| formula | system | functional | remark | mean length of the stretching bonds [Å] | Cartesian force constant between the bond's two atoms (along the bond) [eV/Å²] |
|---|---|---|---|---|---|
| hydroxylated α-cristobalite SiO2(101) (single silanols, 4.9 OH/nm²) | band of the antisymmetric C-H stretch of CH2 bonded to C and N (one mode per cell) at the reacting site after the step O-H* + SiMe3(NEt2) → O-SiMe2(NEt2)* + CH4, lateral cell size 1.6 nm² | r2SCAN+rVV10 | the product may have lower forms | 1.094 | 29.4 |